Li on Al's site next to Sc on Al's site in wurtzite AlN in P63mc (charge -1, spin 1/2, about Cs symmetry, nucleus: Al with 4 N at 1.85 to 1.91 Å, 1.85 Å from the atom with the most spin, mean of 2 alike) was studied in r²SCAN on HSE06 geometries, where its ²⁷Al nuclear quadrupole coupling constant (NQCC) equals 5.11 MHz and its spin density integrated over the atom's Voronoi cell equals -0.003 electrons.